Simulation summary

interstitial N at the metastable form of the coincidence interface of Al-terminated θ-CuAl2(001) with N-terminated WC-type TaN(0001), one solute per 1.08 nm² of interface, lattice-matched at 3:15 surface cells with a 15° twist, mismatch strain of 0.1% and -3.7% taken up by TaN | r²SCAN (remark: not checked against measurements; an idealized interface, with no sites tried inside the TaN; the clean interface may be only metastable; a lower structure may exist) | segregation energy from an interstitial site in bulk CuAl2 (negative if bound) (most stable site): -0.23 eV
interstitial N at the Σ5 (310)[001] symmetric tilt grain boundary in θ-CuAl2, energetically preferred interstitial position, 0.91 nm² of boundary area per solute atom | r²SCAN (remark: not checked against measurements) | segregation energy from an interstitial site in bulk CuAl2 (negative if bound): -0.18 eV
interstitial H at the coincidence interface of Al-terminated θ-CuAl2(001) with two sheets of graphene, 1 solute per 1.08 nm², 3:20 surface-cell coincidence, twist 15°, graphene strain 3.5% and -0.4% | r²SCAN+rVV10 (remark: not checked against measurements; an idealized interface, with no sites tried inside the graphene) | segregation energy from an interstitial site in bulk CuAl2 (negative if bound) (most stable site): -0.54 eV